formula	symmetry	case	method	remark	result	experiment
TiCu2Te3	C2/m	Ti on the Cu site (Ti(Cu)), site 4i at 0.05 0 0.15, in the growth that favours it most	r2SCAN with HSE06 band edges	further charges may be stable	formation energy with Fermi level at valence band top (charge -1) 1.56 eV	-
Ir4SrSi3	P4/mmm	-	DFT (r2SCAN)	-	field gradient Vzz (Ir) 6.05 ×10²¹ V/m²; field gradient's asymmetry (Ir) 0.03	-
GaInZnSeS3	P1	-	DFT (r2SCAN)	-	hole polaron mass 1.3 m_e	-
junction between SiGe (Ge fraction 0.5) and SiGe (Ge fraction 0.625), (001) orientation, at the in-plane lattice constant of Si0.5Ge0.5	-	-	HSE06 + SOC	the electron barrier from the first layer into the second missed its lab check	electron barrier from the first layer into the second 0.074 eV	-
AlPdCa2	R3m	-	r2SCAN+rVV10	-	resistivity times mean free path along worst axis 18.0 ×10⁻¹⁶ Ω m²; spin polarisation of current 3 %	-
V3TeBr4Cl3	P1	-	hybrid DFT (HSE06)	-	sizes of the largest moments within atomic spheres (V) 1.91 μB; sizes of the largest moments within atomic spheres (Te) 0.15 μB	-
junction between InPSb (Sb fraction 0.3125) and GaSb, (110) orientation, at the in-plane lattice constant of GaSb	-	-	HSE06 + SOC	-	electron barrier from the first layer into the second 0.529 eV; theoretical first layer's gap 0.545 eV	-
Al4Au4Ba3	I-43m	-	DFT (r2SCAN)	-	quadrupole coupling size (Au) 307 MHz; highest NQR line (Au) 154 MHz	-
single-layer MoSe2 in contact with Al (110)	-	-	r2SCAN+rVV10	-	change of vacuum level on adding the sheet 0.362 eV	-
IrAgRbF6	C2	iridium-193 Mössbauer spectra	DFT (r2SCAN)	-	quadrupole splitting (Ir) -6.63 mm/s; field gradient Vzz (Ir) -43.0 ×10²¹ V/m²; field gradient's asymmetry (Ir) 0.08	-
CdK2O2	Pbcn	O self-interstitial (O(i))	r2SCAN with HSE06 band edges	-	transition level below conduction band (-1/-2) 0.33 eV	-
junction between GaPSb (Sb fraction 0.6875) and InPSb (Sb fraction 0.125), (001) orientation, at the in-plane lattice constant of InP	-	-	HSE06 + SOC	-	electron barrier from the first layer into the second -0.516 eV; theoretical first layer's gap 0.926 eV	-
rhombohedral Bi2Se3	R-3m	-	HSEsol	-	lattice constant a 4.111 Å; lattice constant c 29.279 Å	a = 4.14, c = 28.59 Å
CaBaO2	Pnma	substitutional Mn on the Ca site (Mn(Ca)), in the growth that favours it most	r2SCAN with HSE06 band edges	-	formation energy with Fermi level in mid gap 0.04 eV	-
IrUGe	Pnma	-	DFT (r2SCAN)	-	field gradient Vzz (Ir) 21.5 ×10²¹ V/m²; field gradient's asymmetry (Ir) 0.35; quadrupole coupling size (Ir) 424 MHz; highest NQR line (Ir) 216 MHz	-
LaC2IO6	C2/c	at 300 K	DFT (r2SCAN)	-	lattice thermal conductivity (a) 3.2 W/(m K); lattice thermal conductivity (b) 2.6 W/(m K); lattice thermal conductivity (c) 4.4 W/(m K)	-
a-Nb0.7B0.3O2.2 gate dielectric on GaN	-	-	DFT (r2SCAN)	a learned potential made the glass	insulator density 3.275 g/cm³; insulator's optical permittivity 3.493	-
PtNa2O3	Fddd	-	r2SCAN + SOC	-	undoped conductivity over relaxation time (900 K) 6.2e-05 ×10¹⁸ per Ω m s	-
Fe4MnTi3	P4/mmm	-	r2SCAN + SOC	-	magnetic anisotropy constant 0.92 MJ/m³; magnetic anisotropy energy 0.12 meV per magnetic atom; magnetic anisotropy field 2.6 T; magnetic hardness parameter 1.23; bound on the energy product 151 kJ/m³	-
C2/c Bi2Se3O10(110) on C2/c CaAl4O7(11-1)	-	-	r2SCAN+rVV10	-	work of separation 0.94 J/m²; interface dipole -1.23 eV	-
GaCd2CuS4	Cm	-	DFT (r2SCAN)	-	rms displacement at 298 K (Cu, a) 0.146 Å; rms displacement at 298 K (Cu, b) 0.136 Å; rms displacement at 298 K (Cu, c) 0.164 Å; rms displacement at 298 K (Cd, a) 0.127 Å; rms displacement at 298 K (Cd, b) 0.133 Å; rms displacement at 298 K (Cd, c) 0.136 Å	-
AuCuSrGe2	I-4m2	-	DFT (r2SCAN)	-	field gradient Vzz (Au) -1.08 ×10²¹ V/m²; field gradient's asymmetry (Au) 0.00; quadrupole coupling size (Au) 14.3 MHz; highest NQR line (Au) 7.13 MHz	-
Ba5Sb2P	Pnma	-	r2SCAN+rVV10	-	energy above hull 0.0 meV/atom; cohesive energy 3.79 eV/atom; density 5.01 g/cm³; formation energy with spin-orbit coupling -1.259 eV/atom	-
wurtzite InAs	P63mc	In on As's site	hybrid DFT (HSE06)	-	transition level above valence band (+1/0) 0.30 eV; transition level below conduction band (+1/0) 0.17 eV	-